Calculated properties

ZrAuIn₂ (No. 123) / rev-vdW-DF2 / volume 20.8 Å³ per atom
Sc₂S₃ (No. 12) / PET-OMat-S (machine-learned potential) / volume 21.5 Å³ per atom